SnAu<sub>3</sub>Ca<sub>2</sub> in Fmmm by r2SCAN -> permittivity at 633 nm (ε1) -9.7, permittivity at 633 nm (ε2) 8.2